AgNiTe₂ (R-3m, no. 166) by HSE06 hybrid DFT -> DOS near E_F (about ±0.4 eV) 0.443 states/eV per atom
Sr5Ge3 (I4/mcm), Sb substituting for Ge (9-fold site), 1 in 12 by r2SCAN+SOC -> DOS near E_F (about ±0.4 eV) 0.334 states/eV per atom
Mg2MnPd3 (P-3m1) by r2SCAN meta-GGA (remark: not the ground state) -> DOS near E_F (about ±0.4 eV) 0.394 states/eV per atom, spin polarisation near the Fermi level -15.72 %, largest single-site spin moment (m_max) 4.278 μ_B
Ca₂CoPtN (P4/mmm, no. 123), neutral vacant nitrogen site, supercell of 30 atoms by DFT (PBEsol) -> DOS near E_F (about ±0.4 eV) 0.587 states/eV per atom, spin polarisation near the Fermi level -13.91 %, cell spin magnetic moment 2.023 μ_B, largest single-site spin moment (m_max) 1.119 μ_B
VTa₄NbC₆ (P3m1, no. 156), neutral vacant tantalum site (site 1 of 4), supercell of 48 atoms by r2SCAN+SOC -> DOS near E_F (about ±0.4 eV) 0.329 states/eV per atom
ZrFe₃B₂ (P6/mmm, no. 191), chromium substitutional on iron, 1 out of 18 by r2SCAN+rVV10 -> DOS near E_F (about ±0.4 eV) 0.539 states/eV per atom, spin polarisation near the Fermi level -32.55 %, cell spin magnetic moment 26.5 μ_B, largest single-site spin moment (m_max) 1.888 μ_B
SrCuNiP₂ (I-4m2, no. 119), zinc substitutional on nickel, 1 out of 5 by r2SCAN meta-GGA -> DOS near E_F (about ±0.4 eV) 0.278 states/eV per atom
Y2FeAl4Ge2 (I4/mmm) by HISS -> DOS near E_F (about ±0.4 eV) 0.274 states/eV per atom
LaRh₂Si₂N (I4/mmm, no. 139), oxygen substitutional on nitrogen, 1 out of 5 by HSE12 -> DOS near E_F (about ±0.4 eV) 0.240 states/eV per atom
Hf₂Nb₂TiC₅ (R3m, no. 160), tungsten substitutional on titanium, 1 out of 4 by DFT (PBEsol) -> DOS near E_F (about ±0.4 eV) 0.293 states/eV per atom
Hf₂FeIn (P4/mmm, no. 123) by r2SCAN meta-GGA -> DOS near E_F (about ±0.4 eV) 0.731 states/eV per atom
Ba₈Pd₃P (R-3m, no. 166), selenium substitutional on phosphorus, 1 out of 4 by rev-vdW-DF2 -> DOS near E_F (about ±0.4 eV) 0.739 states/eV per atom
Hf₂PtGa₂ (C2/m, no. 12), zirconium substitutional on hafnium (10-fold site), 1 out of 12 by DFT (PBEsol) -> DOS near E_F (about ±0.4 eV) 0.602 states/eV per atom
Ti8Mn2Co3Rh3 (I4/mmm) by DFT (PBEsol) -> DOS near E_F (about ±0.4 eV) 0.880 states/eV per atom, spin polarisation near the Fermi level 8.49 %, largest single-site spin moment (m_max) 0.847 μ_B, ΔH_mix relative to Ti₄MnRh₃ (P4/mmm) and Ti₄MnCo₃ (P4/mmm) 13.44 meV/atom
VNi3Se4 (P-43m), neutral N interstitial, 32-atom cell by OFR2 -> DOS near E_F (about ±0.4 eV) 0.751 states/eV per atom
Ti₆CuAl (P-6m2, no. 187) by HSE06 hybrid DFT -> DOS near E_F (about ±0.4 eV) 0.911 states/eV per atom
B19 MoIr by DFT (PBEsol) -> DOS near E_F (about ±0.4 eV) 0.697 states/eV per atom
Nb₂Pd₉Sb (P4/mmm, no. 123), manganese substitutional on niobium, 1 out of 4 by r2SCAN meta-GGA -> DOS near E_F (about ±0.4 eV) 0.457 states/eV per atom, spin polarisation near the Fermi level 0.44 %, cell spin magnetic moment 4.832 μ_B, largest single-site spin moment (m_max) 4.394 μ_B
ordered W₀.₂₅Mo₀.₇₅ (Pm-3n, no. 223), neutral tungsten antisite on the molybdenum site, supercell of 32 atoms by r2SCAN+SOC -> DOS near E_F (about ±0.4 eV) 0.535 states/eV per atom
La₂RuPt₃As₄ (P-4m2, no. 115), neutral vacant arsenic site (site 2 of 3), supercell of 30 atoms by DFT (PBEsol) -> DOS near E_F (about ±0.4 eV) 0.600 states/eV per atom
ordered Zr₀.₅Ti₀.₅Mn₂ (P-3m1, no. 164) by LDA+SOC -> DOS near E_F (about ±0.4 eV) 1.371 states/eV per atom
Sr₂AgZn₄Ga₃ (P-4m2, no. 115), neutral silver antisite on the gallium site (5-fold site), supercell of 30 atoms by GAM -> DOS near E_F (about ±0.4 eV) 0.430 states/eV per atom
Sc₂Ni₉Ga (P4/mmm, no. 123), copper substitutional on nickel (site 3 of 4), 1 out of 36 by r2SCAN meta-GGA (remark: doubtful: two programs disagree under PBEsol) -> DOS near E_F (about ±0.4 eV) 0.616 states/eV per atom, cell spin magnetic moment 7.335 μ_B, largest single-site spin moment (m_max) 0.444 μ_B
WH (P-3m1, no. 164) by r2SCAN meta-GGA -> DOS near E_F (about ±0.4 eV) 0.351 states/eV per atom
Sc₆RuBi₂ (P-62m, no. 189), neutral vacant scandium site (12-fold site), supercell of 27 atoms by r2SCAN+SOC -> DOS near E_F (about ±0.4 eV) 0.864 states/eV per atom
V₃SnSe₈ (P-3m1, no. 164) by BEEF-vdW -> DOS near E_F (about ±0.4 eV) 0.741 states/eV per atom, spin polarisation near the Fermi level 76.78 %, largest single-site spin moment (m_max) 1.289 μ_B
CaPtGe (P31m, no. 157) by optB88-vdW -> DOS near E_F (about ±0.4 eV) 0.455 states/eV per atom
Pd₈SnAs₂ (P-1, no. 2), gold substitutional on palladium (13-fold site), 1 out of 24 by HSE06 hybrid DFT -> DOS near E_F (about ±0.4 eV) 0.268 states/eV per atom
Sr₅Ga₉ (C2/m, no. 12) by r2SCAN meta-GGA -> DOS near E_F (about ±0.4 eV) 0.338 states/eV per atom
NiBi₂O₆ (Pnnm, no. 58), neutral native bismuth interstitial, supercell of 36 atoms by DFT-LDA -> DOS near E_F (about ±0.4 eV) 0.282 states/eV per atom
CaPdNi₂ (R-3m, no. 166) by vdW-DF -> DOS near E_F (about ±0.4 eV) 0.958 states/eV per atom, spin polarisation near the Fermi level -30.78 %, largest single-site spin moment (m_max) 0.358 μ_B
In₃PSb₂ (P-3m1, no. 164), sulfur substitutional on phosphorus, 1 out of 4 by HSE06 hybrid DFT -> DOS near E_F (about ±0.4 eV) 0.402 states/eV per atom